1. CdBeSi<sub>2</sub>As<sub>4</sub> (I-4): r2SCAN+rVV10 static k value 12.3